GGA-PBEsol gives Al2As5Bi2In5 (space group R3m, No. 160) an incompressibility of 51 GPa.